Calculated properties

1. tetragonal In2PAs (P-4m2, no. 115), +2.4% (001) biaxial strain, out-of-plane dimension fixed: GFN1-xTB (tight binding) (remark: without LO-TO splitting) highest phonon wavenumber at q = 0 (without LO–TO splitting) 301 1/cm
2. BaSnHf2O6 (Pmm2): SevenNet-0 (machine-learned potential) B0 131 GPa
3. tetragonal SrHfSb2Te2 (P4mm, no. 99): PBE mean atomic volume 28.9 Å³ per atom
4. CoNiCuAl (P4mm), on the lattice of IrNiCuAl: PBEsol magnetic moment 0.44 μ_B/atom